Calculated properties

thermal ALD of Ir on Ir(111) from Ir(C2H4)2(acac), then AlH3(N(CH3)3) (doses: 10 Pa for 2 s then 100 Pa for 10 s, with 5 s purges, acac: acetylacetonate) was studied in a mean-field microkinetic model on r2SCAN+rVV10//rev-vdW-DF2 (worse than guessing on published processes) (remark: this model missed its lab check; the model has no sink for the precursor's carbon, so any that stays limits growth; unlimited, CVD-like growth from an endless supply of gas, off the film's composition, with solid C favoured; the co-reactant alone keeps depositing its own metal), where its net Ir loading per cycle at T = 400 °C equals 0.90 atoms/nm².